| crystal | theory | remark | upper limit of log10 k∞ (k∞ in s⁻¹) at 200 °C | upper limit of log10 k∞ (k∞ in s⁻¹) at 300 °C | upper limit of log10 k∞ (k∞ in s⁻¹) at 400 °C |
|---|---|---|---|---|---|
| the gas-phase reaction AsMe2(tBu) → AsMe2 + tBu | a collision-limit estimate on r2SCAN-D4//PBE0-D3(BJ) | not checked against measurements | -2.9 | 1.1 | 3.9 |
| gas-phase reaction Ti(vinyl)Cl3 → TiCl3 + vinyl | a collision-limit estimate on ωB97M(2)//PBE0-D3(BJ) | not checked against measurements | -9.5 | -4.6 | -1.2 |